Computed values

r²SCAN gives substitutional F at the O site in a-InGaZnO with In:Ga:Zn = 5:1:3 (O site with Ga–O = 1.88 Å and In–O = 2.16, 2.18, 2.23 Å before defect formation, EF = E_CBM, chemical potentials from ½F2 and ½O2) (remark: a learned potential made the glass; not checked against measurements; one site in one model) a formation energy at charge +1 of -1.52 eV.
DD-PBE0 predicts that one N atom replacing one O atom in amorphous Ga-Zn oxide (Ga:Zn atomic ratio 2:1) (O position with first-shell Ga at 1.86, 1.92, 2.02 Å in the undefected host, EF at the CB minimum, (1/2)N2 and (1/2)O2 as energy references) (remark: a learned potential made the glass; not checked against measurements, and a related check on crystals missed; one site in one model; includes a lasting rearrangement of the glass) has a formation energy at charge +1 of 6.82 eV.